- SnHf2S2Se4 (#156), uniaxial [11-20] strain of +1%: rVV10 (remark: without LO-TO splitting) top zone-centre optical mode 304 cm^-1
- SrSnP2O8 (C2/m): r2SCAN electron effective mass m* 0.63 m₀